Calculated properties

two-layer WSSe stack with atomic planes S, W, Se, Se, W, S from bottom to top, in the intermediate stacking halfway between AbA BcB and AbA CaC, anion sites in capitals, lowest plane first, at a biaxial strain of -4% by optB86b-vdW (remark: not checked against measurements; sensitive to the choice of valence shells) => ΔE relative to AbA BcB stacking 11.48 meV per unit cell, interlayer separation measured between the facing planes of atoms 3.400 Å